crystal & symmetry & case & functional & remark & result \\
\hline
AlN & F$\bar{4}$3m & Ga on Al's site at the intrinsic stacking fault on (111), charge 0 & r2SCAN (VASP) & - & Bader charge on Ga at the site closest to the fault plane 1.6 e; d$_{min}$(Ga–N) at the site closest to the fault plane 1.936 angstrom; off-center displacement of Ga at the site closest to the fault plane 0.01 angstrom; QTAIM charge of Ga at a site remote from the fault 1.6 e; smallest gallium–nitrogen separation well away from the fault 1.946 angstrom; Ga off-site displacement (far from the fault plane) 0.00 angstrom \\
amorphous-phase CaMgSi$_{2}$O$_{6}$ & - & one N2 molecule & rev-vdW-DF2 on r2SCAN+rVV10 geometries & not checked against measurements; a learned potential made the glass; in some cells a lower path may be missing & median permeation barrier over 5 cells (highest point on the lowest-barrier path through the glass, relative to the free gas) 2.11 eV; energy barrier for diffusion along the easiest path through the glass (highest point minus lowest-energy site, median of 5 supercells) 2.07 eV \\
reaction Ti(CH3)2Cp2* → Ti(cyclo[CCHCHCHCH])(CH3)2(Cp)* + H* on Si-terminated C54-TiSi2(111) precovered with 8.8 Si per nm² & - & 1.82 nm² cell & r2SCAN+rVV10//rev-vdW-DF2 & the same calculation in rev-vdW-DF2 missed its lab check on clean surfaces' barriers; a pose with a barely broken bond is lower; an adsorbed state may be short-lived; the search may have missed a lower arrangement of the layer & reaction barrier measured from the adsorbed reactant 0.84 eV \\
amorphous In-Ga oxide (In:Ga = 1:5) & - & O atom (neighbours Ga at 1.84 Å (which has 4 O), Ga at 1.88 Å (4 O), In at 2.15 Å (4 O); 3.6 Å from the defect) at an O vacancy holding one H (charge -1; as H on metal; the missing O was bonded to 1 In and 2 Ga; nearest metals Ga at 1.4 Å, Ga at 1.6 Å, In at 2.4 Å, Ga at 2.8 Å and Ga at 3.4 Å) & r2SCAN ΔSCF & not checked against measurements; a learned potential made the glass; metals trap two of the electrons, and in HSE06 such forms are almost never as stable as charge +1; without the cell's charged background, about 0.2 eV higher per unit of positive charge & O 1s XPS binding energy shift vs. the mean over O atoms in the defect-free film 0.13 eV \\
A-type La$_{2}$O$_{3}$ & - & Ge$_{\mathrm{La}}$, net spin 0 μB at charge -1 and 1 μB at charge -2 & r2SCAN meta-GGA & one charge is never the lowest (negative U) & generalized coordinate change ΔQ, charge states -1/-2 7.45 amu^½ Å; maximum displacement of any atom between the q = -1 and q = -2 geometries 0.83 angstrom \\
alpha-quartz SiO$_{2}$ & P3$_{2}$21 & (S$_{\mathrm{O}}$–Mg$_{\mathrm{Si}}$) defect complex, charge -1, spin 1/2, about C1 symmetry, nucleus: O with 2 Si at 1.61 Å, 3.45 Å from the atom with the most spin & r2SCAN on HSE06 geometries & - & ¹⁷O C$_{Q}$ -5.20 MHz; site spin magnetisation (Voronoi-cell integration) 0.006 electrons \\
rearranged form of amorphous Si3N4 with NH2 and NH, after adsorbing 1.7 HF per nm² & - & removal of one surface atom as NH3(g), 1.16 nm² cell & HSE06//r2SCAN+rVV10 & not checked against measurements; a rebuilt layer, which a real surface needn't reach; an upper bound; one patch of a glass that a learned potential made; the starting surface has a lower form & ΔE$_{removal}$ at the most favorable site found, with any ligands drawn from the surface 1.40 eV \\
SiC & F$\bar{4}$3m & in tension along [210], other stresses relaxed & DFT (PBEsol) & the same calculation in r2SCAN missed its lab check & ideal tensile strength (first maximum of the true stress) 57.6 GPa \\
transition state of the gas-phase abstraction Ni(tmeda)Cl2 + OH → Ni(CH3N(CH2)CH2CH2N(CH3)CH3)Cl2 + H2O & - & doublet path; tmeda: tetramethylethylenediamine & ωB97X-V & spin-contaminated & interatomic distance R(C-H) of the cleaving bond 1.21 angstrom; Mayer bond index of the breaking C···H bond 0.72; length of the developing oxygen–hydrogen bond 1.50 angstrom; Mayer's bond order for the nascent oxygen-hydrogen bond 0.24 \\
zinc blende BN & - & Ni$_{\mathrm{B}}$, charge +1, spin 1, about Cs symmetry, nucleus: N with 3 B at 1.53 to 1.55 Å and 1 Ni at 1.77 Å, 1.77 Å from the atom with the most spin & HSE06 hybrid DFT & - & l = 1 component of the spin population in the atom's PAW sphere 0.187 electrons \\
cubic BP & - & Li$_{\mathrm{B}}$ & DD-RSH-CAM & unreliable, as a larger cell changes the relaxation energy greatly & E$_{rel}$ (h⁺ capture at q = -2) 0.15 eV; average vibrational quantum for hole capture by a center of charge -2 82 meV \\
pristine tantalum (110) substrate & - & surface Ta atom (bonded to 10 Ta, and to 2 F of the adsorbate; level with the adsorbate-free surface's top heavy atom) beside reacted ClF3 (split into Cl (on Ta) and 3 × F (on Ta)), coverage 0.81 per nm² & r2SCAN on r2SCAN+rVV10 geometries & other products may be lower & Ta Bader charge (ground state) 0.39 e; Bader atomic charge q(Ta) in the core-hole final state, hole charge counted -0.28 e \\